{"compound": "a single Ti adatom on W(110) under 3% of biaxial tension", "method": "r²SCAN+rVV10", "remark": "not checked against measurements", "ΔE_hop, easy direction [eV]": 0.526}